Simulation summary

PBEsol run on Si: silicon with 1 N and 2 O added, and 2 Si removed, in charge state −1, structure 1f54c9 finished: ΔE vs. initial structure = 0.20 eV